Computed values

Crystal; System; Functional; Shortest bond from adsorbate O to surface Ti [Å]
BuOH adsorbed on bare TiN(100); coverage 0.86 per nm², intact; rev-vdW-DF2; 2.29